Simulation summary

* m-ZrO2, oxygen-site fluorine complexed with zirconium-site yttrium, charge -1, spin 1/2, on the O site with 3 Zr at a mean 2.09 Å, about C1 symmetry, nucleus: Zr with 7 O at 2.05 to 2.29 Å, 5.71 Å from the atom with the most spin: PBEsol on HSE06 geometries (remark: hardly checked against measurements for such a metal; the orbital term is left out, and may be large; the isotropic part lacks core polarization) b(⁹¹Zr) (axial hf coupling, A∥ = a + 2b) 0.66 MHz